Computed values

intermetallic Zr2ZnAl (Pmmm)
functional: r2SCAN+D3(BJ)-ATM+SOC
near-Fermi-level density of states (DOS, window half-width ≈ 0.2 eV): 0.658 states/eV per atom
mean Fermi velocity ⟨v_F⟩: 3.521 10⁵ m/s

Mo2Al3 (I4/mmm), at 3 GPa
functional: LDA
near-Fermi-level density of states (DOS, window half-width ≈ 0.2 eV): 0.529 states/eV per atom

barium vanadium phosphide BaVP2 (P4/nmm)
functional: SOGGA
near-Fermi-level density of states (DOS, window half-width ≈ 0.2 eV): 0.769 states/eV per atom
spin polarization around the Fermi energy: 16.97 %
largest atomic spin magnetic moment: 0.323 μB

ruthenium chromium antimonide RuCrSb2 (Pmc21)
functional: r²SCAN
near-Fermi-level density of states (DOS, window half-width ≈ 0.2 eV): 0.286 states/eV per atom
spin polarization around the Fermi energy: -22.43 %
largest atomic spin magnetic moment: 3.362 μB

intermetallic Nb8Cr (I4/mmm)
functional: PBEsol
near-Fermi-level density of states (DOS, window half-width ≈ 0.2 eV): 1.360 states/eV per atom

SnBiS (C2/m)
functional: HSE06
near-Fermi-level density of states (DOS, window half-width ≈ 0.2 eV): 0.142 states/eV per atom

NbCoNO (P4/nmm)
functional: r²SCAN
near-Fermi-level density of states (DOS, window half-width ≈ 0.2 eV): 0.371 states/eV per atom

In3Ga2PSb4 (Imm2)
functional: PBEsol
near-Fermi-level density of states (DOS, window half-width ≈ 0.2 eV): 0.043 states/eV per atom

intermetallic Pd3NiCu2 (P4/mmm)
functional: LDA (VWN)
near-Fermi-level density of states (DOS, window half-width ≈ 0.2 eV): 0.955 states/eV per atom
spin polarization around the Fermi energy: -51.76 %
largest atomic spin magnetic moment: 0.810 μB

intermetallic MnNi3 (I4/mmm)
functional: r²SCAN
near-Fermi-level density of states (DOS, window half-width ≈ 0.2 eV): 0.631 states/eV per atom
spin polarization around the Fermi energy: -59.92 %
largest atomic spin magnetic moment: 3.616 μB
experiment: MnNi3 (Pm-3m): ordered moment 3.18 μB (for Mn, ordered alloy, average Mn moment)

intermetallic PdIn5 (P4/mmm), -0.75% [110] uniaxial strain
functional: r²SCAN
near-Fermi-level density of states (DOS, window half-width ≈ 0.2 eV): 0.362 states/eV per atom
strain energy: 0.191 meV/atom
uniaxial stress (tension positive): -0.360 GPa

Ag4CuNiSn2 (Pm)
functional: LAK
near-Fermi-level density of states (DOS, window half-width ≈ 0.2 eV): 0.331 states/eV per atom

Mn3GeTe4 (I-42m), on the lattice of Cu3GeTe4
functional: HSE06
near-Fermi-level density of states (DOS, window half-width ≈ 0.2 eV): 0.347 states/eV per atom
spin polarization around the Fermi energy: -0.90 %
largest atomic spin magnetic moment: 4.399 μB

palladium sulfide Pd3S (Cmcm), biaxially strained by +2% in the (010) plane
functional: PBEsol
near-Fermi-level density of states (DOS, window half-width ≈ 0.2 eV): 0.420 states/eV per atom
strain energy: 6.503 meV/atom
mean in-plane stress (negative in compression): 3.299 GPa

strontium gold copper phosphide Sr2AuCuP2 (P-6m2), at the lattice parameters of Sr2NiCuP2
functional: PBEsol
near-Fermi-level density of states (DOS, window half-width ≈ 0.2 eV): 0.300 states/eV per atom

intermetallic Li7Al (P-1), at the lattice parameters of Ag7Al
functional: HSE06
near-Fermi-level density of states (DOS, window half-width ≈ 0.2 eV): 0.291 states/eV per atom

intermetallic TiTaCo2Al4 (Pmm2), biaxially strained by +1.5% in the (010) plane
functional: vdW-DF3-opt2
near-Fermi-level density of states (DOS, window half-width ≈ 0.2 eV): 0.468 states/eV per atom

intermetallic MgZrPdZn (F-43m)
functional: WC
near-Fermi-level density of states (DOS, window half-width ≈ 0.2 eV): 0.507 states/eV per atom
mean Fermi velocity ⟨v_F⟩: 3.847 10⁵ m/s

TiSi3NbC5 (P3m1), -1% [0001] uniaxial strain
functional: PBEsol
near-Fermi-level density of states (DOS, window half-width ≈ 0.2 eV): 0.323 states/eV per atom
strain energy: 1.227 meV/atom
uniaxial stress (tension positive): -3.105 GPa

calcium technetium fluoride CaTcF6 (R-3)
functional: PBEsol
remark: doubtful: the average over energy may be far from the value at the Fermi level itself, and can even change the other way
near-Fermi-level density of states (DOS, window half-width ≈ 0.2 eV): 1.877 states/eV per atom

TiCo4Ge3 (I4/mmm)
functional: mBEEF
near-Fermi-level density of states (DOS, window half-width ≈ 0.2 eV): 0.260 states/eV per atom
spin polarization around the Fermi energy: 71.76 %
largest atomic spin magnetic moment: 1.036 μB

lead mercury telluride PbHgTe2 (P4/mmm)
functional: vdW-DF2
near-Fermi-level density of states (DOS, window half-width ≈ 0.2 eV): 0.740 states/eV per atom

intermetallic Sc3Ni2Al (P4/mmm)
functional: PBEsol
near-Fermi-level density of states (DOS, window half-width ≈ 0.2 eV): 0.676 states/eV per atom

copper platinum cobalt oxide CuPtCo2O4 (P2/m)
functional: SCAN
near-Fermi-level density of states (DOS, window half-width ≈ 0.2 eV): 0.273 states/eV per atom

thallium scandium bismuth sulfide Tl2Sc2Bi2S (I4/mmm)
functional: r²SCAN
near-Fermi-level density of states (DOS, window half-width ≈ 0.2 eV): 0.184 states/eV per atom

2H-tantalum disulfide (P63/mmc), biaxially strained by +1% in the (0001) plane
functional: optB88-vdW
near-Fermi-level density of states (DOS, window half-width ≈ 0.2 eV): 0.847 states/eV per atom
strain energy: 3.423 meV/atom
mean in-plane stress (negative in compression): 2.583 GPa

strontium rhodium manganese nitride Sr2RhMnN (P4/mmm)
functional: PBEsol+SOC
near-Fermi-level density of states (DOS, window half-width ≈ 0.2 eV): 0.732 states/eV per atom
largest atomic spin magnetic moment: 3.965 μB
largest orbital moment magnitude on any atom: 0.015 μB

tungsten vanadium cobalt silicide W2VCo2Si4 (P3m1)
functional: SCAN
near-Fermi-level density of states (DOS, window half-width ≈ 0.2 eV): 0.263 states/eV per atom

intermetallic VCr7 (I4/mmm)
functional: r2SCAN+rVV10
near-Fermi-level density of states (DOS, window half-width ≈ 0.2 eV): 0.533 states/eV per atom

uranium bismuth telluride UBiTe (P4/nmm), biaxially strained by +3% in the (001) plane
functional: PBEsol
near-Fermi-level density of states (DOS, window half-width ≈ 0.2 eV): 2.652 states/eV per atom
spin polarization around the Fermi energy: 90.25 %
largest atomic spin magnetic moment: 2.522 μB
strain energy: 25.76 meV/atom
mean in-plane stress (negative in compression): 4.471 GPa

intermetallic AuCu2Hg (I-4m2)
functional: HSE06
near-Fermi-level density of states (DOS, window half-width ≈ 0.2 eV): 0.235 states/eV per atom
mean Fermi velocity ⟨v_F⟩: 14.62 10⁵ m/s

Ti5Mo3 (P4/mmm)
functional: LAK
near-Fermi-level density of states (DOS, window half-width ≈ 0.2 eV): 1.484 states/eV per atom